Ta2CoB2 (P4/mbm) by r2SCAN => volume 11.2 Å³ per atom
C20H14Br4N6O6 (P-1) by r2SCAN+rVV10 => hole mass (at 2° from [10−1]) 7.4 m_e, hole mass (at 7° from [101]) 17 m_e
CaIn5Al (P4/mmm) by r2SCAN => volume 25.6 Å³ per atom
VO3 (C2/m) by r2SCAN+rVV10 => electrons per atom (filled shells, V 3d) 2.9, band centre from the valence band top (filled shells, V 3d) -4.93 eV, electrons per atom (filled shells, O 2p) 4.5, band centre from the valence band top (filled shells, O 2p) -4.20 eV
C16H6S6 (P2_1/c) by r2SCAN+rVV10 => computed band gap 2.63 eV
CaMgPd2Al2 (P-3m1) by r2SCAN => mean Bader charge (Ca) 1.43 e, mean Bader charge (Mg) 1.58 e, mean Bader charge (Pd) -2.51 e, mean Bader charge (Al) 1.01 e
CaPtGeSi2 (I4mm) by r2SCAN => nearest neighbours (Pt–Si) 2.39 Å, nearest neighbours (Pt–Ge) 2.47 Å, nearest neighbours (Ca–Ge) 3.18 Å
CoNi2Pt (Pmm2) by r2SCAN => states at the Fermi level 1.04 per eV per atom